- VBeCs₂F₆ (space group No. 26): r2SCAN+U largest atomic moment 2.16 μB, magnetisation 0.00 T, lead of parallel spins over the best other order -238 meV per magnetic atom
- RuAs (space group Pnma): r2SCAN+rVV10 largest atomic moment 0.32 μB, magnetisation 0.00 T, size of the spin polarisation at Fermi level 0.0 %, lead of parallel spins over the best other order -13 meV per magnetic atom